| Formula | Space group | System | Functional | Remark | Result |
|---|---|---|---|---|---|
| La2Cu3Ge | Fmmm | neutral Ge-on-Cu antisite (site 2 of 2), 36-atom cell | r²SCAN | - | density of states within about 0.4 eV of the Fermi level 0.594 states/eV per atom |
| Zn5Cd5S8Te2 | P1 | point defect Tl_{Cd} (site 5 of 5), sublattice concentration 1/10 | MACE-MPA-0 (machine-learned potential) | - | substitution energy 1.4 eV |
| (010) PtCoLa2Ge4 surface | Amm2 | 6.4 Å thin film | r²SCAN | - | density of states within about 0.2 eV of the Fermi level 0.949 states/eV per atom |
| Ni3In | P63/mmc | Ag substituting for Ni, 5.56% Ag | r²SCAN | - | density of states within about 0.4 eV of the Fermi level 0.830 states/eV per atom; largest spin moment on one atom 0.386 μB |
| Ni5Ir | Amm2 | - | r²SCAN | - | volume 11 Å³ per atom |
| (010) Y6C2PS3 surface | C2/m | 5.6 Å thin film | r²SCAN | - | surface energy 2.0 J/m² |
| CuZn2P2O8 | P-1 | (001) surface, 12.3 Å film | vdW-DF-C09 | - | net moment 0.1 μB per atom |
| Zr6AuBi2 | P31m | neutral H interstitial, 27-atom cell, from the pure elements | r²SCAN+SOC | doubtful: it includes the strain energy of another functional's geometry | defect formation energy -0.6 eV |
| Cu7Au | Fm-3m | neutral point defect Au_{Cu} (next to 12 Cu), 32-atom simulation cell, Cu-rich chemical potentials | optB86b-vdW | doubtful: it includes the strain energy of another functional's geometry | defect formation energy -0.3 eV |
| (110) Pd3ScCa2 surface | P4/mmm | 9.5 Å thin film | r²SCAN+SOC | - | surface energy 0.9 J/m² |
| GaIn7Se8 | Cm | free-standing 2D crystal, 1-layer-thick film | HSE06+D3(BJ) | - | calculated band gap 2.4 eV |
| TiNbGe | P-62m | - | r²SCAN | - | density of states within about 0.2 eV of the Fermi level 0.680 states/eV per atom |
| Ti4CrCN4 | R3m | Hf substituting for Ti (site 2 of 4), 1 in 16 | r²SCAN | - | substitution energy 0.4 eV |
| ZnCaS2 | Pmmn | - | r²SCAN+rVV10 | - | hole mass (harmonic mean over directions) 0.489 m_e |
| VY6O12 | R-3 | - | r²SCAN | - | lattice constant a 9.661 Å; lattice constant c 9.263 Å |
| (100) Rh2Ge surface | Pnma | 8.1 Å thin film | HISS | - | calculated band gap 0.0 eV |
| benitoite-type BaSi4O9 | - | - | DD-r²SCANH | - | calculated widest gap near the Fermi level 8.108 eV; calculated gap between filled and empty levels 8.108 eV |
| Mg2PN3 | Cmc21 | Bi substituting for P, 1 in 8 | r²SCAN | doubtful | substitution energy 7.1 eV |
| Zn2Ni3Ti | P-3m1 | - | LDA | - | density of states within about 0.4 eV of the Fermi level 0.670 states/eV per atom |
| TaS2 | P42/mnm | - | MS1 | - | density of states within about 0.4 eV of the Fermi level 0.470 states/eV per atom |
| strontium orthostannate | Cmce | point defect Fe_{Sn}, sublattice concentration 1/4 | PBEsol | - | net spin moment of the cell 4 μB; largest spin moment on one atom 3.046 μB |
| ruthenium monosulfide | - | free-standing 2D crystal | WC | - | density of states within about 0.4 eV of the Fermi level 0.315 states/eV per atom |
| Mn5NiCo4 | P4/mmm | - | PBEsol | - | volume 11 Å³ per atom |
| kesterite SnCu2MgSe4 | - | point defect Pb_{Sn}, sublattice concentration 1/4 | r²SCAN | - | lattice constant a 5.777 Å; lattice constant c 11.62 Å; mean distance from the doped site to its 4 nearest neighbours 2.712 Å; change in volume per atom 0.933 % |